substrate-free HfO2 film 6 cation layers thick, cut parallel to the (001) plane of the antipolar Pbca crystal, indexed on a 10.0 × 5.2 × 5.0 Å cell, at -3% biaxial strain, bare by one-shot HSE06 on r²SCAN+rVV10 orbitals and geometries (remark: this method missed its lab check; the k-mesh can miss a band edge) → ionisation potential from the bulk valence band maximum averaged over the two faces 8.11 eV